## WSrON2 (Pca2_1, No. 29)
r2SCAN meta-GGA results
remark: signs depend on the cell's orientation
piezoelectric constant d15: -11.4 pC/N
piezoelectric constant d24: -6.5 pC/N
piezoelectric constant d31: 10.9 pC/N
piezoelectric constant d32: 8.4 pC/N
piezoelectric constant d33: -49.6 pC/N

## Ga3O7P (R3m, No. 160)
r2SCAN meta-GGA results
remark: signs depend on the cell's orientation
piezoelectric constant d15: 7.1 pC/N
piezoelectric constant d22: 4.3 pC/N
piezoelectric constant d31: 1.1 pC/N
piezoelectric constant d33: 0.1 pC/N